Calculated properties

compound, space group, system, functional, remark, WF [eV]
MgZrPdZn(110), "F-43m, cubic", 18.3 Å film, HSE06 hybrid DFT, -, 3.87
WSb2S, C2/m, "(010) surface, 7.9 Å film", DFT-LDA, -, 4.37
Y2CoZn, Fm-3m, "(110) surface, 12.0 Å film", SCAN+rVV10, -, 3.45
Sc2HfIr3(101), "P4/mmm, tetragonal", 11.9 Å film, TM, -, 3.66
LiTaO3(010), "Cmcm, orthorhombic", 15.1 Å film, DFT (PBEsol), -, 5.39
Ta5Co, C2/m, "(100) surface, 4.8 Å film", DFT (PBEsol), -, 3.93
WRh2Co, -, "(100)-oriented slab, about 8 Å thick ({0001} on the underlying hexagonal axes)", HISS, doubtful, 5.05
Sc6GeS5(010), "C2/m, monoclinic", 16.5 Å film, optB86b-vdW, -, 3.18
HfZrTa2Si2, -, "(100) film, about 8 Å thick, with Mo for the outermost Ta", r2SCAN meta-GGA, doubtful, 4.24
RuIr2Co2, -, "(0001)-oriented slab, about 10 Å thick (on the ordered crystal's own axes), with Ag for the outermost Ir", HSE06 hybrid DFT, doubtful, 4.38
BaIr2Sn2(100), "P4/nmm, tetragonal", 9.1 Å film, HSE06 hybrid DFT, -, 3.57
Ag2Cu3, R-3m, "(10-11) surface, 9.4 Å film", DFT (PBEsol), -, 4.42
KRuO3(10-11), "R-3m, rhombohedral", 4.5 Å film, HSE06 hybrid DFT, -, 3.17
Mg2Au3Ag4(001), "C2/m, monoclinic", 8.1 Å film, DFT (PBEsol), -, 4.76
WGeAs(010), "C2/m, monoclinic", 9.8 Å film, rev-vdW-DF2, -, 5.01
LaAlSi2(11-20), "P-3m1, trigonal", 6.2 Å film, BEEF-vdW, -, 4.02